gas-phase reaction HCl + cyclo[OSiH2OSiH2] → HOSiH2OSiH2Cl, second reactant: a molecular model of a siloxane ring of two Si; surface modeled: silica by ωB97X-D3(BJ) → activation entropy at 298 K and 1 bar (from separated reactants, singlet path) -130.4 J/(mol K), zero-point contribution to the activation enthalpy (from separated reactants, singlet path) 1.8 kJ/mol
isolated Pt adatom on NH-terminated TiN(111) (1 ML NH on the sites of the next N layer), no chemical reaction with the support by RPBE (remark: the same calculation in r2SCAN+rVV10 missed its lab check; rests on an intact structure that is metastable against reacting with the surface; an idealized termination) → binding energy against the free atom (positive if bound) 1.44 eV
the fcc Ir(111) / 1 atomic plane of bcc Mo(110) / fcc Ir(111) junction, listed from the bottom up, matched at 15:14:15 surface cells, strained by up to 1.4%, each crystal's close-packed rows turned from the last one's by 11° then 11°, the two leads twinned by DFT (r2SCAN) (remark: an idealized interface; a layer is distorted or partly rebuilt) → interlayer spacing (between the Mo and the upper Ir) 2.18 Å, shortest Mo-Ir distance (between the Mo and the upper Ir) 2.67 Å
aqueous half-reaction [Fe(NH3)2(H2O)4]³⁺ + e⁻ ⇌ [Fe(NH3)2(H2O)4]²⁺ by PBE0-D3(BJ)/SMD//B3LYP-D4 with 12 explicit outer waters (remark: the method's mean absolute error on like measurements is 0.19 V) → standard reduction potential vs SHE 0.78 V
the reaction CH2CO* + O* → CHCO* + OH* on Ni(111) by optB88-vdW//rev-vdW-DF2 (remark: the same calculation in rev-vdW-DF2 missed its lab check) → activation barrier from the separately adsorbed reactants 1.10 eV
gas-phase reaction SiH3(tBu) → SiH2 + isobutane by ωB97M(2)//PBE0-D3(BJ) (remark: the same calculation in ωB97M-V missed its lab check) → activation enthalpy at 298 K (one step) 291.4 kJ/mol
Ru(0001) + (2×2)-O_hcp at θ = 1/4, reaction Ru(EtCp)2 → Ru(EtCp)* + EtCp* (Ru(EtCp)2 = bis(ethylcyclopentadienyl)ruthenium), in-plane cell area 1.01 nm², pressure of the gas 10 Pa by transition-state theory on rev-vdW-DF2//r²SCAN+rVV10 (remark: this method missed its lab check on sticking probabilities; a structure isn't fully relaxed; crowded by its periodic images; the saddle may be that of another motion; with estimated vibrations) → log10 of the rate constant of the reaction from the adsorbed state in s⁻¹ (250 °C) -2.4
FeCl2⁻(g) → FeCl(g) + Cl⁻(g) by ωB97M-V//ωB97X-D3(BJ) (remark: not checked against measurements; a ground state's spin is unsure) → dissociation energy at 0 K 3.35 eV